[DFT (r2SCAN)] Mn2IrPt [P4/mmm] (remark: the crystal is unstable): ΔE for release of Mn(s) = 0.68 eV per Mn atom
[DFT (r2SCAN)] Mn2RhIr [P4/mmm]: ΔE for release of Mn(s) = 0.78 eV per Mn atom